Simulation summary

polar orthorhombic (Pca21) HfO2 with Ba on 6.25% of the cation sites and compensating vacancies on 3.12% of the O sites, clamped to the polar phase's (111) plane at -2% biaxial strain, in its own lowest orientation, one quasi-random Hf30Ba2O62 cell / r2SCAN+rVV10 / average Bader charge per Ba atom: 1.52 e / average Bader charge per Hf atom: 2.71 e / average Bader charge per O atom: -1.36 e
α-cristobalite SiO2(101) with 4.9 single silanols per nm², Fe atom (in FeHO; bonded to O, and to 2 O of the surface) of the adsorbed product of the step O-Fe(C5H5)* + H2O → O-Fe(OH)* + CpH (earlier: FeCp2 binds at O-H and loses Cp as CpH), coverage 0.61 per nm² / r2SCAN ΔSCF on r2SCAN+rVV10 geometries (remark: not checked against measurements; the product may have lower forms; about the mean of a spin-split line; functionals disagree widely; less sure for a transition metal in a compound) / initial-state part of the Fe 2p3/2 shift (relative to Fe bonded to 10 C in gaseous FeCp2): 1.43 eV